NbCl$_{5}$ on an amorphous SiO$_{2}$ film surface with [OH] = 4.1 nm⁻², non-dissociative adsorption, θ = 0.69 nm⁻² by rev-vdW-DF2//r2SCAN+rVV10 (remark: the same calculation in r2SCAN+rVV10 missed its lab check; one small patch, and a learned potential made the glass; the surface is metastable, as it has a lower form) -> E$_{slab}$+ads − E$_{slab}$ − E$_{ads}$,free -0.94 eV
2-dimethylaminoethanol adsorbed on hydroxylated α-Al2O3(0001), with 15.3 bridging OH per nm², non-dissociative adsorption, θ = 0.73 nm⁻² by HSE06-D3//r2SCAN+rVV10 (remark: not checked against measurements) -> E$_{slab}$+ads − E$_{slab}$ − E$_{ads}$,free -1.06 eV
HF adsorbed on CH$_{3}$-terminated Si(111), with one CH$_{3}$ on each top Si atom, non-dissociative adsorption, θ = 0.87 nm⁻² by CCSD(T)-corrected RPA+rSE//r2SCAN+rVV10 (remark: not checked against measurements) -> E$_{slab}$+ads − E$_{slab}$ − E$_{ads}$,free -0.10 eV
adsorbed O$_{2}$ on a bare monoclinic HfO$_{2}$ (-111) surface, non-dissociative adsorption, θ = 0.76 nm⁻² by rev-vdW-DF2//r2SCAN+rVV10 (remark: not checked against measurements) -> E$_{slab}$+ads − E$_{slab}$ − E$_{ads}$,free -0.21 eV